DFT results

1. hexagonal tantalum disilicide (TaSi₂) (No. 180), vacancy-mediated lanthanum diffusion, Si-site substitutional–vacancy pair, vacancy also on the Si site: r²SCAN Bader charge of La in the lowest-energy configuration 0.83 e, magnetic moment of La in the lowest-energy state 0 μB, defect relaxation volume in the ground state 14.7 Å3, shortest La–Ta interatomic distance in the most stable configuration 2.64 angstrom, shortest La–Si interatomic distance in the most stable configuration 2.83 angstrom